Computed values

Within r²SCAN+rVV10, hexagonal Li3HSe (P63/mmc) is found to have a volumetric mass density of 2.77 g/cc, a signed distance to the hull of all other phases (positive above) of 33 meV atom⁻¹ and a cohesion energy of 2.99 eV/atom. Within r²SCAN+rVV10, orthorhombic LaKSe3 (Pmmn) is found to have a formation energy of -1.66 eV/atom. Within DFT (PBE), tetragonal Sn2Hg2K (I4/mmm) is found to have a volumetric mass density of 7.13 g/cc, a signed distance to the hull of all other phases (positive above) of 47 meV atom⁻¹, a cohesion energy of 1.66 eV/atom and a DOS at EF of 0.40 per eV per atom. Within DFT (r2SCAN), orthorhombic PdLiNaSe2 (Cmc21) is found to have a formation energy of -0.94 eV/atom. Within r²SCAN+rVV10, chalcopyrite copper indium disulfide is found to have a volumetric mass density of 4.81 g/cc, a signed distance to the hull of all other phases (positive above) of -33 meV atom⁻¹ and a cohesion energy of 3.87 eV/atom. Experiment gives it a density of 4.75 g/cm³ (chalcopyrite). Within hybrid DFT (HSE06), rhombohedral RbSbBF7 (R3) is found to have a calculated electronic band gap of 7.21 eV. Within DFT (r2SCAN), rhombohedral Tl2Pd3Se2 (R-3m) is found to have a ρ(300 K) of 79.1 micro-ohm cm. tetragonal Th2N2Te (I4/mmm) was studied in DFT (r2SCAN), where its ε_inf equals 8.56.